Simulation summary

[RPBE//rev-vdW-DF2] SiF2I2 adsorbed on the (110) facet of tetragonal-phase MoSi2 terminated by molybdenum and silicon (remark: the same calculation in rev-vdW-DF2 missed its lab check on binding energies): G_ads (harmonic), 10 Pa, 200 °C = 0.56 eV, G_ads (harmonic), 10 Pa, 300 °C = 0.83 eV, G_ads (harmonic), 10 Pa, 400 °C = 1.09 eV
[transition-state theory on r2SCAN+rVV10] F/Ge(100)-(2×1) with F-Ge-Ge-F dimers, etch step (*Ge)GeF3 + HCl(g) → *GeH + GeClF3(g) (HCl breaking the last Ge-Ge back bond; once the site has reacted with 2 F2), 1.28 nm² cell (remark: this method missed its lab check on barriers; other bonds change too; the products lie above the transition state): log₁₀[r(1 Torr, 25 °C)/s⁻¹] for reaction from the gas phase (r per free site) = -17.0, log₁₀[r(1 Torr, 250 °C)/s⁻¹] for reaction from the gas phase (r per free site) = -8.7, log₁₀[r(1 Torr, 600 °C)/s⁻¹] for reaction from the gas phase (r per free site) = -4.1, log₁₀[k(25 °C)/s⁻¹] for reaction from the adsorbed complex = -13.4, log₁₀[k(250 °C)/s⁻¹] for reaction from the adsorbed complex = -2.4, log₁₀[k(600 °C)/s⁻¹] for reaction from the adsorbed complex = 3.5
[hybrid DFT (HSE06)] HfSiO4 (I41/amd), N–F defect pair (N_O–F_O), charge -1, spin 1/2, about Cs symmetry, nucleus: Si with 4 O at 1.64 to 1.68 Å and 1 Si at 2.64 Å, 2.64 Å from the atom with the most spin (remark: this charge is never the stable one): net spin within the atom's Voronoi cell = 0.138 electrons, s-orbital spin population in the atom's PAW sphere = 0.005 electrons, local p-channel spin population (PAW-sphere projection) = 0.024 electrons, d-projected spin magnetization within the atom's PAW sphere = 0.022 electrons
[r2SCAN + T-matrix and Boltzmann transport] wurtzite AlN (P63mc), Pt incorporated on the Al sublattice, charge +1, 2 unpaired electrons, no free-carrier scattering, 1e20 defects/cm³, averaged over directions (remark: this method missed its lab check on dopants that give free carriers; the defect's scattering is probably a little low; leaves out scattering by the defect's spin or reorientation): κL (300 K, defect IFC perturbation only) = 155 W m⁻¹ K⁻¹
[DFT (r2SCAN)] amorphous Ga-Zn mixed oxide with a molar Ga-to-Zn ratio of 5:1, O atom (bonded to 3 Ga at 1.89 to 1.91 Å), defect-free, quenched sample 4 (remark: such values missed their lab check; a learned potential made the glass): electric quadrupole coupling constant C_Q of the O-17 nucleus = 6.07 MHz, EFG tensor asymmetry = 0.35
[HSE06 (partly with r2SCAN force constants) + T-matrix and Boltzmann transport] ZnInGaO4 (R3m), Pb incorporated on the Zn sublattice, ordered model, charge +2, no free-carrier scattering, 1e20 defects/cm³ (remark: the same calculation in r2SCAN missed its lab check on dopants that give free carriers; the defect's scattering is probably a little low; the real, disordered material conducts heat much less well): κL (⊥ c, 300 K) = 18.8 W m⁻¹ K⁻¹, lattice contribution to the thermal conductivity in the c direction at 300 K = 13.4 W m⁻¹ K⁻¹
[PBEsol on rescaled r2SCAN geometries] Au (Fm-3m), cleavage through a sheet of Ni on Au sites in the (111) plane, 3.39 Ni per nm² or 1 per 4 primitive cells of the plane, neutral cell, cut between atomic planes 2.38 Å apart (remark: not checked against measurements; may be of another magnetic state): relaxed cleavage energy (sum over both faces) = 2.28 J/m2
[DFT (r2SCAN)] GaAs (F-43m) with Ca on 6.25% of the Ga sites (1.4×10²¹ cm⁻³), periodic array of neutral dopants, at the undoped r2SCAN lattice, no spin-orbit coupling (remark: not checked against measurements): unfolded spectral weight at the Fermi wave vector kF = 59 %, proportion of the band's wavefunction weight on Ca sites at E = EF = 5.5 %, Fermi-surface band character from the original atom on the dopant site, before substitution = 1.8 %
[DD-PBE0 on HSE06 geometries] alpha-quartz GeO2 (P3121), Al incorporated on the Ge sublattice, charge 0, spin 1/2, about C1 symmetry, nucleus: Ge with 4 O at 1.72 to 1.75 Å, 3.97 Å from the atom with the most spin (remark: HSE06, which gave the structure, may spread the hole too far): ⁷³Ge quadrupolar coupling constant = 18.4 MHz, net spin within the atom's Voronoi cell = -0.001 electrons
[r2SCAN+rVV10 on r2SCAN geometries] CoSi2 (Fm-3m), brittle cleavage along a (111) sheet of C solutes occupying Si lattice sites, fluorite-type structure, 2.05 C per nm² or 1 per 4 primitive cells of the plane, neutral cell, cut between atomic planes 1.53 Å apart, with Si outermost on both sides (remark: not checked against measurements; r2SCAN probably overstates the clean faces' magnetism): E_seg per C atom (bulk → relaxed cleavage surface, negative values weaken cohesion) = -0.77 eV, relative shift of the relaxed separation work from the pure-crystal value = -6.6 %, relaxed cleavage energy (sum over both faces) = 3.59 J/m2
[PBE0-D3(BJ)//ωB97X-D3(BJ)] pre-reaction complex of the gas-phase ligand exchange SnCl2 + In(CH3)3 → Sn(CH3)Cl + In(CH3)2Cl, singlet (remark: not checked against measurements): enthalpy relative to the separated reactants at 298 K = -21.0 kJ/mol
[DFT (r2SCAN)] amorphous In-Zn mixed oxide with a molar In-to-Zn ratio of 1:3, O atom (bonded to 1 In and 3 Zn; 2.67 Å from the defect) at an O vacancy holding one H (charge -1; as H on metal; the missing O was bonded to 1 In and 3 Zn; nearest metals Zn at 1.9 Å, Zn at 2.0 Å, Zn at 2.1 Å, In at 2.2 Å and Zn at 3.1 Å) (remark: such values missed their lab check; a learned potential made the glass; it may ionize in a larger cell; metals trap two of the electrons, and in HSE06 such forms are almost never as stable as charge +1): electric quadrupole coupling constant C_Q of the O-17 nucleus = 3.09 MHz, EFG tensor asymmetry = 0.23
[harmonic transition-state theory on rev-vdW-DF2] reaction Ti(CH3NCH2)(N(CH3)2)2(Cp)* → Ti(N(CH3)2)2(Cp)* + CH3NCH2* on Si/Ti-terminated C54-TiSi2(131) (axes a < b < c) (remark: this method missed its lab check on barriers; a bond is so stretched that an adsorbate may be little more than its pieces; the barrier may be too low, as DFT didn't follow the whole path; an earlier saddle may be higher): log10 of the forward rate constant in s⁻¹ at 200 °C = 9.2, log10 of the forward rate constant in s⁻¹ at 300 °C = 9.7, log10 of the forward rate constant in s⁻¹ at 400 °C = 10.1
[r2SCAN with HSE06 band edges] Ga7AlAs8 (F-43m), N on As's site, an ordered alloy, on the 16e site with 1 Al + 3 Ga neighbours at a mean 2.45 Å, with the pure elements as reservoirs (remark: not checked against measurements): energy of defect formation with the Fermi level at the gap centre = 1.04 eV, favoured charge state with the Fermi energy at the middle of the band gap = 0.00 e
[rev-vdW-DF2] OH-terminated α-Al2O3(0001) with 15.3 bridging OH nm⁻², band of the Al-O stretch of OH bonded to two Al (one mode per cell) at the reacting site after the step O-H* + SiCl4 → O-SiCl3* + HCl, 1.4 nm² cell (remark: not checked against measurements; the product may have lower forms; less sure, as it couples to atoms that were held): IIR per cell (E ⊥ surface) = 24 km/mol
[hybrid DFT (HSE06)] MgO (Fm-3m), Ga on Mg's site next to Ti on Mg's site, charge 0, spin 1/2, about C2v symmetry, nucleus: Ti with 6 O at 2.05 to 2.34 Å, part of the defect and with the most spin (remark: transition-metal guests' couplings missed their lab check; this charge is never the stable one; much of the isotropic part may be the PAW potential's error; the orbital term is left out, and may be large): ⁴⁷Ti isotropic hyperfine coupling constant = 35.4 MHz
[TASK] O vacancy with added H near the interface of amorphous Al2O3 on SnO(001), 2.7 Å into the SnO from interface 1 (remark: one site in one model; one charge is only metastable; the passivant doesn't stay bonded at the defect; includes a wider rearrangement of the stack; an unsure charge correction; the same calculation in HSE06 missed its lab check): (+2/+1) charge transition level above the VBM of SnO = 0.66 eV, (+1/0) charge transition level above the VBM of SnO = 2.43 eV
[rev-vdW-DF2] CH3NHCCH adsorbed on Al/Cu-terminated θ-CuAl2(101): ΔZPVE on adsorption = 0.09 eV, q_ads (Bader) = -1.31 e, work-function difference between the surface with and without the adsorbate, one adsorbate per 1.41 nm² = -0.49 eV, maximum harmonic vibrational wavenumber of the adsorbate = 3441 cm-1
[HSE06 on r2SCAN geometries] amorphous In-Zn oxide (In:Zn = 1:2), In atom (bonded to 5 O at 2.07 to 2.17 Å), defect-free, quenched sample 3 (remark: such values missed their lab check, which had only other elements; a learned potential made the glass): ¹¹⁵In NMR quadrupolar coupling parameter C_Q = 126 MHz
[r2SCAN+rVV10 with HSE06 band edges] monoclinic As2Se3 (P21/c), Rh incorporated on the As sublattice, on the 4e site with 3 Se neighbours at a mean 2.42 Å, with the pure elements as reservoirs (remark: not checked against measurements): energy of defect formation with the Fermi level at the gap centre = 0.49 eV, favoured charge state with the Fermi energy at the middle of the band gap = 0.00 e
[DFT (r2SCAN)] amorphous In-Ga oxide (In:Ga = 2:1), O atom (bonded to 2 In and 1 Ga at 1.87 to 2.21 Å), defect-free, quenched sample 4 (remark: such values missed their lab check; a learned potential made the glass): electric quadrupole coupling constant C_Q of the O-17 nucleus = 2.98 MHz, EFG tensor asymmetry = 0.61
[HSE06+D3(BJ)] O vacancy near the interface of an amorphous SiO2 layer on a MoS2 monolayer, 7.3 Å into the amorphous SiO2 from interface 2, at a site bonded to 2 Si (remark: one site in one model): total spin magnetization in charge state +1 = 1 Bohr magnetons, minimum Si–Si distance across the vacancy (q = +1) = 3.40 Å, Hirshfeld spin population of the most spin-polarized atom, Si, charge state +1 = 0.64 Bohr magnetons
[HISS] diamond cubic Si (Fd-3m), Bi on Si's site next to Se on Si's site, net spin 0 μB at charge +1 and 1 μB at charge 0 (remark: it has rearranged away from the named sites): configuration coordinate displacement ΔQ for the +1/0 transition = 0.83 amu^½ Å, maximum displacement of any atom between the q = +1 and q = 0 geometries = 0.07 Å
[CCSD(T)//ωB97X-D3(BJ)] gas-phase DEA reaction PH2(NiPr2) + e⁻ → PH(NiPr2)⁻ + H (remark: not checked against measurements): thermochemical onset at 0 K = 2.34 eV